First-principles data

Ca2AuAg (Fm-3m, No. 225), neutral V_Ag, supercell of 32 atoms / hybrid DFT (HSE06) / density of states within about 0.4 eV of the Fermi energy 0.543 states/eV per atom
VMnAl2 (P4/mmm), Re substituting for Mn, 1 in 8 / BLYP / density of states within about 0.4 eV of the Fermi energy 0.710 states/eV per atom / degree of spin polarisation around EF -2.67 % / total spin moment per cell 18.11 Bohr magnetons / largest local spin magnetic moment μ_spin 2.510 Bohr magnetons
Pd3Ni3In14 (R3m, No. 160) / DFT (r2SCAN) / density of states within about 0.4 eV of the Fermi energy 0.255 states/eV per atom
Zr6Mn7 (R-3m, No. 166) / hybrid DFT (HSE06) / density of states within about 0.4 eV of the Fermi energy 0.654 states/eV per atom
ScHfTe4 (P2/m, No. 10), Zr_Hf, substitution level 1/4 / rVV10 / density of states within about 0.4 eV of the Fermi energy 0.428 states/eV per atom
In2BiSe (C2/m, No. 12) / DFT (PBEsol) / density of states within about 0.4 eV of the Fermi energy 0.363 states/eV per atom
CaPdAlSi2 (I-4m2, No. 119), Ga_Si, substitution level 1/18 / DFT (PBEsol) / density of states within about 0.4 eV of the Fermi energy 0.213 states/eV per atom
2H-niobium disulphide (P6_3/mmc, No. 194), Re_Nb, x_Re = 12.5% / vdW-DF2 (remark: doubtful: the cells may differ in a second way, such as a distortion that only some of them made, so their differences needn't come from the stated change) / density of states within about 0.4 eV of the Fermi energy 0.566 states/eV per atom
TaRe3S4Te4 (R3m, No. 160), Sb_Te (next to 3 Re), substitution level 1/16 / BEEF-vdW / density of states within about 0.4 eV of the Fermi energy 0.430 states/eV per atom
Zr4RhGe (I422, No. 97), Hf_Zr, substitution level 1/16 / r2SCAN+SOC / density of states within about 0.4 eV of the Fermi energy 0.931 states/eV per atom
MnAlB (C2/m), neutral H interstitial, 36-atom cell / DFT (PBEsol) / density of states within about 0.4 eV of the Fermi energy 0.322 states/eV per atom
ScAgGa (P31m), Cu substituting for Ag (next to 3 Ga and 6 Sc), 1 in 9 / DFT (PBEsol) / density of states within about 0.4 eV of the Fermi energy 0.476 states/eV per atom